Calculated properties

Pt(111) bearing 3.7 terrace Cl per nm², etch step *PtCl2 + *Cl → PtCl3(g) (the Pt is an adatom, and takes Cl from the terrace), periodic surface cell, 1.07 nm² in area | r2SCAN+rVV10 (remark: its electronic state is in doubt) | platinum-chlorine distance in the transition-state geometry, for the bond that forms: 2.52 Å | Pt-Cl separation at the saddle point (bond broken in the reaction): 2.81 Å | minimum possible magnitude of the TS imaginary frequency: 119 cm^-1